{"formula": "amorphous InGaZnO_x (In/Ga/Zn molar ratio 3/1/2)", "case": "metal with a share of the trapped electrons at an O vacancy (charge 0)", "xc": "DFT (r2SCAN)", "remark": "such values missed their lab check, which had only other elements; a learned potential made the glass; some sites may ionize in a larger cell; some sites include a lasting rearrangement of the glass", "mean abs(C_Q) of ¹¹⁵In over 31 sites where the atom is In [MHz]": 231, "minimum magnitude of the ¹¹⁵In quadrupolar coupling constant C_Q over 31 In sites [MHz]": 96, "¹¹⁵In C_Q magnitude (max. of 31 In sites) [MHz]": 562, "site-to-site variation in the absolute ¹¹⁵In quadrupole coupling constant C_Q (1σ, 31 indium sites) [MHz]": 105, "unsigned ¹¹⁵In QCC (C_Q), avg. of the 6 sites with In–O CN of 3 [MHz]": 314, "unsigned ¹¹⁵In QCC (C_Q), avg. of the 14 sites with In–O CN of 4 [MHz]": 233}
{"formula": "amorphous In-Zn oxide (In:Zn = 5:1)", "case": "metal atom (of those within 4 Å) whose 1s level changes most at interstitial H (charge +1)", "xc": "HSE06 on r²SCAN geometries", "remark": "such values missed their lab check, which had only other elements; a learned potential made the glass; some sites include a lasting rearrangement of the glass", "unsigned ¹¹⁵In QCC (C_Q), avg. of the 7 sites with In–O CN of 6 [MHz]": 145}
{"formula": "amorphous InGaZnO4 (cooled at 3 K/ps)", "case": "metal with a share of the trapped electrons at an O vacancy (charge 0)", "xc": "HSE06 on r²SCAN geometries", "remark": "such values missed their lab check, which had only other elements; a learned potential made the glass; some sites may ionize in a larger cell; some sites include a lasting rearrangement of the glass", "mean abs(C_Q) of ¹¹⁵In over 22 sites where the atom is In [MHz]": 278, "minimum magnitude of the ¹¹⁵In quadrupolar coupling constant C_Q over 22 In sites [MHz]": 77, "¹¹⁵In C_Q magnitude (max. of 22 In sites) [MHz]": 499, "site-to-site variation in the absolute ¹¹⁵In quadrupole coupling constant C_Q (1σ, 22 indium sites) [MHz]": 112, "unsigned ¹¹⁵In QCC (C_Q), avg. of the 4 sites with In–O CN of 3 [MHz]": 376, "unsigned ¹¹⁵In QCC (C_Q), avg. of the 9 sites with In–O CN of 4 [MHz]": 283}